Formula & Symmetry & Method & Remark & Energy of mixing ΔE_mix (reference states: Y₂C₃N₆ and Y₂Si₃N₆, both in space group C2/m) [meV per atom] \\
\hline
Y₂SiC₂N₆ & C2/m & vdW-DF-C09 & doubtful: the cell and its end members may not have kept one structure & 255.2 \\